## Σ17 (223) symmetric tilt CSL boundary about the [1$\bar{1}$0] axis in fcc Ir
RPBE results
remark: the same calculation in r2SCAN missed its lab check
grain boundary energy: 1.282 J/m²

## the (10-16)[1-210] symmetric tilt grain boundary in hcp Os
r2SCAN results
remark: this method missed its lab check
grain boundary energy: 2.12 J/m²
excess volume per area: 0.33 Å

## WC(21$\bar{3}$1) twin GB (WC prototype)
RPBE results
remark: not checked against measurements
grain boundary energy: 3.395 J/m²

## symmetric Σ33 (118) [1$\bar{1}$0] tilt boundary in bcc tungsten
PBEsol results
remark: the same calculation in r2SCAN missed its lab check
grain boundary energy: 2.476 J/m²

## Σ51 (772)[1-10] symmetric tilt grain boundary in bcc Mo
r2SCAN results
remark: this method missed its lab check
grain boundary energy: 2.039 J/m²
excess volume per area: 0.27 Å

## (30-32)[1-210] symmetric tilt grain boundary in AlB2-type TiB2
RPBE results
remark: not checked against measurements
grain boundary energy: 2.546 J/m²

## the asymmetric 60° grain boundary (3 1 -12)/(0 0 1) in D023 Al3Zr
r2SCAN results
remark: not checked against measurements
grain boundary energy: 1.13 J/m²

## the Σ13 (52-70)[0001] symmetric tilt grain boundary in hcp Ru
RPBE results
remark: the same calculation in r2SCAN missed its lab check
grain boundary energy: 1.816 J/m²

## Σ53 (720)[001] symmetric tilt grain boundary in fcc Rh
r2SCAN results
remark: this method missed its lab check
grain boundary energy: 1.680 J/m²
excess volume per area: 0.36 Å

## Σ13 (320)[001] symmetric tilt grain boundary in rock-salt MgO
r2SCAN results
remark: not checked against measurements
grain boundary energy: 1.803 J/m²
excess volume per area: 0.51 Å

## the Σ25 (534)[11-2] symmetric tilt grain boundary in bcc Fe
RPBE results
remark: the same calculation in r2SCAN missed its lab check
grain boundary energy: 1.310 J/m²

## Σ17[1$\bar{1}$0](334) symmetric tilt GB in BCC Ta
PBEsol results
remark: the same calculation in r2SCAN missed its lab check; a lower structure may exist; may depend on the cell's size
grain boundary energy: 1.426 J/m²